Calculated properties

* CaZrV2O8 [I-4m2]: HSE computed energy gap 4.0 eV
* La<sub>3</sub>U<sub>2</sub>O<sub>10</sub> [Cm, No. 8]: r²SCAN+U mass loss as O<sub>2</sub> in the first decomposition step 0.8 %
* LaMoGe<sub>3</sub>(11-20) surface [P6<sub>3</sub>/mmc, No. 194]: r²SCAN work function Φ 4.2 eV
* Nb2Ir [P42/mnm], (110) surface: r²SCAN+rVV10 surface energy γ 3.1 J m⁻²
* Ba<sub>3</sub>Ti<sub>4</sub>O<sub>9</sub>(201) surface [C2, No. 5]: r²SCAN+U (remark: with the H2O split) E<sub>ads</sub> (H<sub>2</sub>O, metal/metalloid ion site) -1.32 eV, E<sub>ads</sub>(H<sub>2</sub>O) − E<sub>ads</sub>(NH<sub>3</sub>) on a metal or metalloid ion -0.49 eV
* Ruddlesden–Popper Ba<sub>3</sub>Zr<sub>2</sub>O<sub>7</sub>: a fit to the RPA's screening (on r²SCAN's bands) inverse screening radius 1.39 Å⁻¹
* Nb<sub>2</sub>W<sub>3</sub>Mo<sub>4</sub>(01-13) surface [P-3m1, No. 164]: r²SCAN surface energy γ 3.6 J m⁻²
* AgCdGaTe3 [C2221], (510) surface: r²SCAN+rVV10 (remark: perhaps lowered by a distortion) surface energy γ 0.4 J m⁻²
* Lu<sub>3</sub>Os<sub>2</sub>Ga<sub>9</sub>(100) surface [Immm, No. 71]: r²SCAN surface energy γ 1.4 J m⁻²
* MnP-type RhAs(001) surface: GGA-PBEsol work function Φ 4.7 eV
* Ca<sub>7</sub>Ag<sub>16</sub>ZnSe<sub>16</sub> [Cm, No. 8], no spin: r²SCANh density 5.97 g cm⁻³
* Ba<sub>7</sub>SnNb<sub>4</sub>V<sub>4</sub>O<sub>24</sub> [C2, No. 5]: HSE density 6.45 g cm⁻³, E<sub>compound</sub> − E<sub>competing</sub> phases 30 meV/atom